Calculated properties

* clean Cu(111), reaction Si2Cl6 → Si2Cl5* + Cl* at a full inhibitor layer of butanethiol (bound by BuSH → C4H9S* + ½ H2; 6.1 per nm²), lateral cell area 1.48 nm², under 10 Pa of gas: transition-state theory on r2SCAN+rVV10 (remark: not checked against measurements; a surface atom is drawn up, over an unknown barrier; from a constrained structure, not a true saddle; its electronic state is in doubt; with estimated vibrations) log10 of the first-order pre-exponential factor for reaction of the adsorbed species in s⁻¹ at 400 °C 13.0, log10 of the first-order rate constant for reaction of the adsorbed species, in s⁻¹, at 400 °C -26.6
* clean Co(0001), reaction [C2H5O]* + Hf(NMe2)4 → NMe2* + [C2H5O]Hf(NMe2)3 (Hf(NMe2)4 = tetrakis(dimethylamido)hafnium) at a full inhibitor layer of ethanol (bound by EtOH → C2H5O* + ½ H2; 5.4 per nm²), lateral cell area 1.47 nm², under 10 Pa of gas: transition-state theory on r2SCAN+rVV10 (remark: not checked against measurements; an unconfirmed saddle; with estimated vibrations) log10 of the first-order pre-exponential factor for reaction of the adsorbed species in s⁻¹ at 250 °C 9.9, log10 of the first-order rate constant for reaction of the adsorbed species, in s⁻¹, at 250 °C -9.7
* clean W(110), reaction [O]* + Hf(NMe2)4 → NMe2* + [O]Hf(NMe2)3 (Hf(NMe2)4 = tetrakis(dimethylamido)hafnium) at a full inhibitor layer of butanoic acid (bound by nPrCOOH → C4H7O* + O* + ½ H2; 4.0 per nm²), lateral cell area 1.48 nm², under 10 Pa of gas: transition-state theory on r2SCAN+rVV10 (remark: not checked against measurements; an upper limit; from a constrained structure, not a true saddle; the true top may be higher; with estimated vibrations) log10 of the first-order pre-exponential factor for reaction of the adsorbed species in s⁻¹ at 250 °C 8.5, log10 of the first-order rate constant for reaction of the adsorbed species, in s⁻¹, at 250 °C -9.3
* Cl/Si(100)-(2×1) at one Cl per dimer atom, reaction PH3 → PH2* + H* (opening one of the surface's Si-Si bonds), lateral cell area 1.18 nm², under 10 Pa of gas: transition-state theory on r2SCAN+rVV10 (remark: this method missed its lab check on sticking probabilities; with estimated vibrations) log10 of the first-order pre-exponential factor for reaction of the adsorbed species in s⁻¹ at 250 °C 10.0, log10 of the first-order rate constant for reaction of the adsorbed species, in s⁻¹, at 250 °C -6.8
* clean Mo(110), reaction Mo(NMe2)4 → Mo(NMe2)3* + NMe2* (Mo(NMe2)4 = tetrakis(dimethylamido)molybdenum) at a full inhibitor layer of aniline (bound by aniline → C6H6N* + ½ H2; 2.6 per nm²), less one molecule per cell,, lateral cell area 1.54 nm², under 10 Pa of gas: transition-state theory on r2SCAN+rVV10 (remark: not checked against measurements; an unconfirmed saddle; its electronic state is in doubt; with estimated vibrations) log10 of the first-order pre-exponential factor for reaction of the adsorbed species in s⁻¹ at 250 °C 9.4, log10 of the first-order rate constant for reaction of the adsorbed species, in s⁻¹, at 250 °C 0.2
* amorphous Al2O3 with 7.2 OH per nm², reaction [C2H3O2]* + MoOCl4 → Cl* + [C2H3O2]MoOCl3* at a full inhibitor layer of acetic acid (bound by AcOH + OH* → C2H3O2* + H2O; 5.4 per nm²), less one molecule per cell,, 1.11 nm² cell, gas at 10 Pa: transition-state theory on r2SCAN+rVV10 (remark: not checked against measurements; one patch of a glass that a learned potential made; the reference layer relaxed to a lower form; the slab has a lower form; with estimated vibrations) log10 of the first-order pre-exponential factor for reaction of the adsorbed species in s⁻¹ at 400 °C 13.2, log10 of the first-order rate constant for reaction of the adsorbed species, in s⁻¹, at 400 °C -2.5
* bare Ru(0001), reaction Hf(NMe2)4 → Hf(NMe2)3* + NMe2* (Hf(NMe2)4 = tetrakis(dimethylamido)hafnium) at a full inhibitor layer of C6H6 (bound by C6H6 → C6H6*; 2.5 per nm²), 1.57 nm² cell, gas at 10 Pa: transition-state theory on r2SCAN+rVV10 (remark: not checked against measurements; from a constrained structure, not a true saddle; includes a rearrangement of the surface; the inhibitors move aside, over an unknown barrier; with estimated vibrations) log10 of the first-order pre-exponential factor for reaction of the adsorbed species in s⁻¹ at 250 °C 8.6, log10 of the first-order rate constant for reaction of the adsorbed species, in s⁻¹, at 250 °C -7.0
* methylated amorphous SiO2 as a model for SiOCH, with 2.8 Si–CH3 nm⁻² and 1.4 OH nm⁻², reaction [C4H12NSi]* + Ru(C6H6)(chd) → [C4H12NSi]Ru(C6H6)* + chd (Ru(C6H6)(chd) = (benzene)(1,3-cyclohexadiene)ruthenium) at a full inhibitor layer of bis(dimethylamino)dimethylsilane (bound by SiMe2(NMe2)2 + H* → SiC4H12N* + C2H7N; 0.7 per nm²), lateral cell area 1.45 nm², under 10 Pa of gas: transition-state theory on r2SCAN+rVV10 (remark: not checked against measurements; from a constrained structure, not a true saddle; one patch of a glass that a learned potential made; the products lie above the transition state; the slab may have a lower form; with estimated vibrations) log10 of the first-order pre-exponential factor for reaction of the adsorbed species in s⁻¹ at 250 °C 11.5, log10 of the first-order rate constant for reaction of the adsorbed species, in s⁻¹, at 250 °C -11.4
* hydroxylated monoclinic ZrO2(-111) with 4.5 bridging OH nm⁻², reaction O-H* + Ru(tmm)(CO)3 → O-Ru(CO)3(tmm·H)* (Ru(tmm)(CO)3 = tricarbonyl(trimethylenemethane)ruthenium) at a full inhibitor layer of butanal (bound by butanal + H* → C4H9O*; 3.0 per nm²), lateral cell area 1.33 nm², under 10 Pa of gas: transition-state theory on r2SCAN+rVV10 (remark: not checked against measurements; from a constrained structure, not a true saddle; the true top may be higher; with estimated vibrations) log10 of the first-order pre-exponential factor for reaction of the adsorbed species in s⁻¹ at 250 °C 13.2, log10 of the first-order rate constant for reaction of the adsorbed species, in s⁻¹, at 250 °C -1.8
* amorphous HfO2 surface bearing 6.7 OH groups per nm², reaction O-H* + Hf(NEtMe)4 → O-Hf(NEtMe)3* + HNEtMe (Hf(NEtMe)4 = tetrakis(ethylmethylamido)hafnium) at a full inhibitor layer of bis(dimethylamino)dimethylsilane (bound by SiMe2(NMe2)2 + H* → SiC4H12N* + C2H7N; 1.7 per nm²), less one molecule per cell,, lateral cell area 1.19 nm², under 10 Pa of gas: transition-state theory on r2SCAN+rVV10 (remark: not checked against measurements; crowded by its periodic images; one patch of a glass that a learned potential made; other bonds change too; with estimated vibrations) log10 of the first-order pre-exponential factor for reaction of the adsorbed species in s⁻¹ at 250 °C 9.4, log10 of the first-order rate constant for reaction of the adsorbed species, in s⁻¹, at 250 °C 9.8
* amorphous MoO3 with 4.1 OH/nm² (model of the native oxide on Mo), reaction BuSH → SBu* + H* (by S-H scission; BuSH = butanethiol), lateral cell area 1.46 nm², under 10 Pa of gas: transition-state theory on r2SCAN+rVV10 (remark: this method missed its lab check on sticking probabilities; an upper limit; from a constrained structure, not a true saddle; one patch of a glass that a learned potential made; with estimated vibrations) log10 of the first-order pre-exponential factor for reaction of the adsorbed species in s⁻¹ at 250 °C 12.4, log10 of the first-order rate constant for reaction of the adsorbed species, in s⁻¹, at 250 °C 0.7
* amorphous TiO2 with 4.1 OH per nm², reaction Hf(MeCp)2Me(OMe) → Hf(MeCp)2(OMe)* + Me* (Hf(MeCp)2Me(OMe) = methoxo(methyl)bis(methylcyclopentadienyl)hafnium), 1.46 nm² cell, gas at 10 Pa: transition-state theory on r2SCAN+rVV10 (remark: this method missed its lab check on sticking probabilities; a lower path may exist; one patch of a glass that a learned potential made; the saddle covers only part of the step; with estimated vibrations) log10 of the first-order pre-exponential factor for reaction of the adsorbed species in s⁻¹ at 250 °C 13.0, log10 of the first-order rate constant for reaction of the adsorbed species, in s⁻¹, at 250 °C 3.9
* beta-Si3N4 (0001) with 6.0 OH and 6.0 NH groups per nm², reaction MoF6 → MoF5* + F* (opening one of the surface's Si-N bonds), lateral cell area 1.50 nm², under 10 Pa of gas: transition-state theory on r2SCAN+rVV10 (remark: this method missed its lab check on sticking probabilities; a lower path may exist; includes a surface proton's move; other bonds change too; the slab has a lower form; with estimated vibrations) log10 of the first-order pre-exponential factor for reaction of the adsorbed species in s⁻¹ at 250 °C 13.2, log10 of the first-order rate constant for reaction of the adsorbed species, in s⁻¹, at 250 °C -13.7
* amorphous Ta2O5 surface bearing 4.7 OH groups per nm², reaction C3H9Si* + H2 → C3H10Si + H* at a full inhibitor layer of (dimethylamino)trimethylsilane (bound by SiMe3(NMe2) + H* → SiC3H9* + C2H7N; 3.9 per nm²), lateral cell area 1.27 nm², under 10 Pa of gas: transition-state theory on r2SCAN+rVV10 (remark: this method missed its lab check on layers' densities and losses; one patch of a glass that a learned potential made; the slab has a lower form; with estimated vibrations) log10 of the first-order pre-exponential factor for reaction of the adsorbed species in s⁻¹ at 250 °C 9.6, log10 of the first-order rate constant for reaction of the adsorbed species, in s⁻¹, at 250 °C -12.9
* amorphous WO3 with 4.1 OH/nm² (model of the native oxide on W), reaction BuPO3H2 → O2P(OH)Bu* + H* (by O-H scission; BuPO3H2 = butylphosphonic acid), lateral cell area 1.46 nm², under 10 Pa of gas: transition-state theory on r2SCAN+rVV10 (remark: this method missed its lab check on sticking probabilities; a lower path may exist; one patch of a glass that a learned potential made; with estimated vibrations) log10 of the first-order pre-exponential factor for reaction of the adsorbed species in s⁻¹ at 250 °C 12.0, log10 of the first-order rate constant for reaction of the adsorbed species, in s⁻¹, at 250 °C 8.0
* pristine C54-TiSi2(001), reaction [C5H4N]* + MoO2Cl2 → Cl* + [C5H4N]MoO2Cl* at a full inhibitor layer of pyridine (bound by pyridine → C5H4N* + H*; 3.8 per nm²), lateral cell area 1.57 nm², under 10 Pa of gas: transition-state theory on r2SCAN+rVV10 (remark: not checked against measurements; from a constrained structure, not a true saddle; the adsorbed precursor is ionized, so this holds only at about one per cell; the slab has a lower form; with estimated vibrations) log10 of the first-order pre-exponential factor for reaction of the adsorbed species in s⁻¹ at 400 °C 11.8, log10 of the first-order rate constant for reaction of the adsorbed species, in s⁻¹, at 400 °C 2.6
* bare TiN(100), reaction [C4H7O]* + Mo(NtBu)2(NMe2)2 → NMe2* + [C4H7O]Mo(NtBu)2(NMe2)* (Mo(NtBu)2(NMe2)2 = bis(tert-butylimido)bis(dimethylamido)molybdenum) at a full inhibitor layer of butanal (bound by butanal → C4H7O* + ½ H2; 5.6 per nm²), 1.78 nm² cell, gas at 10 Pa: transition-state theory on r2SCAN+rVV10 (remark: not checked against measurements; from a constrained structure, not a true saddle; its electronic state is in doubt; with estimated vibrations) log10 of the first-order pre-exponential factor for reaction of the adsorbed species in s⁻¹ at 250 °C 8.6, log10 of the first-order rate constant for reaction of the adsorbed species, in s⁻¹, at 250 °C -45.8
* bare tetragonal W2N(001), of the β-Mo2N type, reaction aniline → NHPh* + H* (by N-H scission, on the surface's metal atoms), lateral cell area 1.46 nm², under 10 Pa of gas: transition-state theory on r2SCAN+rVV10 (remark: this method missed its lab check on sticking probabilities; the slab has a lower form; with estimated vibrations) log10 of the first-order pre-exponential factor for reaction of the adsorbed species in s⁻¹ at 250 °C 12.4, log10 of the first-order rate constant for reaction of the adsorbed species, in s⁻¹, at 250 °C 4.8